First-principles data

* rhombohedral Pb3Te2I2 in R-3m: DD-r²SCANH with spin-orbit coupling calculated energy band gap 0.83 eV
* GaTeCl in Pnnm: r²SCAN+rVV10 (remark: without LO-TO splitting) highest-frequency Γ mode without LO–TO splitting 369 cm-1
* trigonal Li4BaCd in P-3m1: r²SCAN magnetization M 0.00 μB per atom
* orthorhombic CaGa2S4 in Fddd: r²SCAN electronic contribution to the dielectric constant 5.19, frequency of the lowest Γ-point optical mode 55 cm-1, max. Gamma-point phonon frequency (incl. LO/TO splitting) 411 cm-1
* PdAsP in Cc: r²SCAN ρ_calc 6.38 g/cm³, decomposition energy (negative if stable) 28 meV/atom, cohesive energy of the solid 3.84 eV per atom
* CuAu-I Ga0.5Al0.5As: optB86b-vdW formation enthalpy -0.42 eV per atom
* monoclinic TlSbP2Se6 in Pc: r²SCAN+rVV10 formation enthalpy -0.25 eV per atom
* SbAsF6 in Pm: HSE06 calculated energy band gap 6.17 eV